Computed values

formula & system & theory & remark & result \\
\hline
monoclinic zirconia & N–Ga defect pair ($\mathrm{N_{O}}$–$\mathrm{Ga_{Zr}}$), charge -1, spin 1/2, on the O site with 3 Zr at a mean 2.09 Å, about C1 symmetry, nucleus: Zr with 6 O at 2.04 to 2.27 Å and 1 N at 2.20 Å, 2.2 Å from the atom with the most spin & HSE06 hybrid DFT & this charge is never the stable one & quadrupole coupling eQVzz/h of ⁹¹Zr -21.5 MHz; field-gradient asymmetry η 0.67; net spin on the atom (in its Voronoi cell) -0.001 electrons; net s spin on the atom (in its PAW sphere) -0.003 electrons; net d spin on the atom (in its PAW sphere) -0.004 electrons; net f spin on the atom (in its PAW sphere) 0.001 electrons \\
hydroxyl-terminated monoclinic HfO$_{2}$($\bar{1}$11) with 2.3 terminal and 2.3 bridged OH per nm² & band of the bend of CH bonded to two C and Ru (the 2nd highest in wavenumber of 6 such; one mode per cell) at the reacting site after the step O-H* + RuCp2 → O-Ru(C5H5)* + CpH, A$_{cell}$ = 1.3 nm² & DFT (PBEsol) & not checked against measurements; the product may have lower forms & infrared intensity (per cell, field normal to the surface) 0.2 km/mol \\
aqueous reaction Si(NH$_{2}$)$_{2}$(OH)-NH$_{2}$ + H$_{2}$PO$_{4}$⁻ (Si–N scission, SiN_x cluster model) & explicit solvation by 3 further H2O, 1 mol dm⁻³ etchant, by an associative mechanism & ωB97M-V/C-PCM//B3LYP-D4 & this method missed its lab check; ωB97M-V's Si-N barriers are far below those from measured etch rates & Gibbs energy barrier at 25 °C (largest rise from the reactants or any minimum reached first) 38.0 kJ/mol; log10 of the Eyring rate per bond in s⁻¹ (25 °C, 1 mol/L of etchant) 6.1 \\
a-InGaZnO (In:Ga:Zn = 3:1:1) & In atom (bonded to 4 O at 2.06 to 2.11 Å), defect-free quenched configuration #8 & LAK on r²SCAN geometries & such values missed their lab check, which had only other elements; a learned potential made the glass & quadrupole coupling C_Q of ¹¹⁵In -108 MHz \\